Simulation summary

Task: estimate the r²SCAN+rVV10 result for a surface Ta atom (bonded to 10 Ta, and to O of the adsorbate; level with the adsorbate-free surface's top heavy atom; one of 2 alike) beside reacted iPrOH (split into C3H7O (on Ta) and H (on Ta)) on bare Ta(110) (coverage 0.81 per nm²) (remark: other products may be lower).
Answer: shortest Ta-Ta bond distance 2.80 Å, length of the longest tantalum–tantalum bond 3.30 Å and Ta(surface)-O(adsorbate) bond distance 2.23 Å